1. AgF₆Ti in P-1, (001) biaxial strain, ε = +1.5%: HSE (remark: without LO-TO splitting) maximum zone-center phonon frequency (no LO-TO splitting) 659 cm-1